First-principles data

We ran rev-vdW-DF2 on monoclinic RhZn13 (C2/m) and found that its shortest Rh-Zn interatomic distance is 2.577 angstrom and its shortest Zn-Zn interatomic distance is 2.503 angstrom.